DFT results

Task: estimate the rev-vdW-DF2//r2SCAN+rVV10 result for NF<sub>3</sub>(ads) on a-SiO<sub>2</sub>, OH site density 4.1 /nm² (molecularly adsorbed at 0.69 per nm²) (remark: the same calculation in r2SCAN+rVV10 missed its lab check; one small patch, and a learned potential made the glass; the surface is metastable, as it has a lower form; at best metastable, as a reacted form is lower in r2SCAN+rVV10).
Answer: adsorption energy (negative if bound) -0.26 eV

Task: estimate the RPBE-D3//r2SCAN+rVV10 result for HexSH adsorbed on hydroxylated α-Al2O3(0001), with 15.3 bridging OH per nm² (molecularly adsorbed at 0.73 per nm²) (remark: not checked against measurements).
Answer: adsorption energy (negative if bound) -0.87 eV

Q: What does r2SCAN+rVV10 give for AlMe2Cl adsorbed on the bare Ta(110) surface (molecularly adsorbed at 0.81 per nm²) (remark: this method missed its lab check; counts from the monomer, though the vapour can be largely dimers; at best metastable, as a reacted form is lower in r2SCAN+rVV10)?
A: The adsorption energy (negative if bound) is -2.38 eV.

Q: What does r2SCAN+rVV10 give for BCl<sub>3</sub> on hydroxyl-covered monoclinic HfO<sub>2</sub> (-111) with μ1-OH, bridging OH and H<sub>2</sub>O densities of 2.3, 2.3 and 2.3 nm⁻², respectively (molecularly adsorbed at 0.76 per nm²) (remark: not checked against measurements; partly dissociated, with a bond stretched by over 18%; a bond of the surface opens)?
A: The adsorption energy (negative if bound) is -2.09 eV.

Task: estimate the ωB97M-V//r2SCAN+rVV10 result for adsorbed SF<sub>6</sub> on Si(111):CH<sub>3</sub> with every surface Si site bearing one CH<sub>3</sub> (molecularly adsorbed at 0.87 per nm²) (remark: not checked against measurements).
Answer: adsorption energy (negative if bound) -0.19 eV

Q: What does r2SCAN+rVV10 give for BuSH adsorbed on TiN(111), with a full layer of O in the places of the next N (coverage 1.08 per nm², intact) (remark: not checked against measurements; an idealized termination)?
A: The adsorption energy (negative if bound) is -0.62 eV.

Q: What does rev-vdW-DF2//r2SCAN+rVV10 give for H<sub>2</sub>Se/hydroxylated anatase TiO<sub>2</sub>(001), terminal OH density 4.7 nm⁻² (molecularly adsorbed at 0.78 per nm²) (remark: not checked against measurements; the real surface's reconstruction is left out)?
A: The adsorption energy (negative if bound) is -0.40 eV.

Task: estimate the optB88-vdW//rev-vdW-DF2 result for Ir(MeCp)(chd) adsorbed on Ir(111) precovered with 3.7 NH per nm² (1.61 nm² cell, chd: 1,3-cyclohexadiene) (remark: the same calculation in rev-vdW-DF2 missed its lab check on clean surfaces; the search may have missed a lower arrangement of the layer).
Answer: adsorption energy (negative if bound) -1.13 eV